{"formula": "La5Rh2Ag", "sg": "I4/mcm", "xc": "r²SCAN", "average Bader volume per La atom [Å³]": 26.9, "average Bader volume per Rh atom [Å³]": 28.5, "average Bader volume per Ag atom [Å³]": 36.8}
{"formula": "calcite-type gallium orthoborate", "xc": "r²SCAN", "average Bader volume per Ga atom [Å³]": 6.9, "average Bader volume per B atom [Å³]": 1.4, "average Bader volume per O atom [Å³]": 11.5}
{"formula": "SrRhAl6", "sg": "P4/mmm, tetragonal", "xc": "r²SCAN", "average Bader volume per Sr atom [Å³]": 19.2, "average Bader volume per Rh atom [Å³]": 35.6, "average Bader volume per Al atom [Å³]": 17.2}
{"formula": "Ti6FeSn2", "sg": "P-62m, hexagonal", "xc": "r²SCAN", "average Bader volume per Ti atom [Å³]": 13.1, "average Bader volume per Fe atom [Å³]": 21.7, "average Bader volume per Sn atom [Å³]": 28.8}
{"formula": "BaSrPbMn2Al9O20", "sg": "P1", "xc": "r2SCAN+U", "average Bader volume per Ba atom [Å³]": 24.5, "average Bader volume per Sr atom [Å³]": 17.8, "average Bader volume per Pb atom [Å³]": 22.1, "average Bader volume per Mn atom [Å³]": 7.2, "average Bader volume per Al atom [Å³]": 3.5, "average Bader volume per O atom [Å³]": 15.3}
{"formula": "GeVO2", "sg": "C2/m, monoclinic", "xc": "r2SCAN+U", "average Bader volume per Ge atom [Å³]": 17.3, "average Bader volume per V atom [Å³]": 7.7, "average Bader volume per O atom [Å³]": 11.7}
{"formula": "K3Pr2DyTe6", "sg": "C2/m, monoclinic", "xc": "r2SCAN+rVV10", "average Bader volume per K atom [Å³]": 22.3, "average Bader volume per Pr atom [Å³]": 22.3, "average Bader volume per Dy atom [Å³]": 18.2, "average Bader volume per Te atom [Å³]": 51.5}
{"formula": "C14H14Br2N4Pb", "sg": "P2/c", "xc": "r2SCAN+rVV10", "average Bader volume per Pb atom [Å³]": 24.5, "average Bader volume per C atom [Å³]": 10.4, "average Bader volume per N atom [Å³]": 15.4, "average Bader volume per H atom [Å³]": 6.6, "average Bader volume per Br atom [Å³]": 40.0}
{"formula": "Ba2PdZn4Ga3", "sg": "P-4m2, tetragonal", "xc": "r²SCAN", "average Bader volume per Ba atom [Å³]": 25.9, "average Bader volume per Pd atom [Å³]": 23.1, "average Bader volume per Zn atom [Å³]": 18.8, "average Bader volume per Ga atom [Å³]": 22.3}
{"formula": "KP2TeO8", "sg": "P-3, trigonal", "xc": "r²SCAN", "average Bader volume per K atom [Å³]": 21.9, "average Bader volume per P atom [Å³]": 3.0, "average Bader volume per Te atom [Å³]": 11.0, "average Bader volume per O atom [Å³]": 16.4}
{"formula": "C24H22ClNO3", "sg": "P1, triclinic", "xc": "r2SCAN+rVV10", "average Bader volume per C atom [Å³]": 9.7, "average Bader volume per H atom [Å³]": 6.4, "average Bader volume per O atom [Å³]": 17.1, "average Bader volume per N atom [Å³]": 12.4, "average Bader volume per Cl atom [Å³]": 29.7}
{"formula": "Ti5MoGa3", "sg": "P6_3/mcm, hexagonal", "xc": "r²SCAN", "average Bader volume per Ti atom [Å³]": 12.2, "average Bader volume per Mo atom [Å³]": 18.7, "average Bader volume per Ga atom [Å³]": 20.7}
{"formula": "VMoS4", "sg": "P-6m2, hexagonal", "xc": "r2SCAN+rVV10", "average Bader volume per V atom [Å³]": 8.8, "average Bader volume per Mo atom [Å³]": 12.4, "average Bader volume per S atom [Å³]": 21.5}
{"formula": "C17H14BrMnN2O4S", "sg": "P-1, triclinic", "xc": "r2SCAN+rVV10", "average Bader volume per N atom [Å³]": 11.7, "average Bader volume per H atom [Å³]": 6.4, "average Bader volume per Mn atom [Å³]": 8.3, "average Bader volume per C atom [Å³]": 10.2, "average Bader volume per O atom [Å³]": 18.7, "average Bader volume per S atom [Å³]": 25.3}
{"formula": "BeP2", "sg": "P41212", "xc": "r²SCAN", "average Bader volume per Be atom [Å³]": 2.4, "average Bader volume per P atom [Å³]": 23.4}
{"formula": "Cs2AcU3O12", "sg": "R-3m, rhombohedral", "xc": "r²SCAN", "average Bader volume per Cs atom [Å³]": 39.2, "average Bader volume per Ac atom [Å³]": 22.0, "average Bader volume per U atom [Å³]": 14.2, "average Bader volume per O atom [Å³]": 17.0}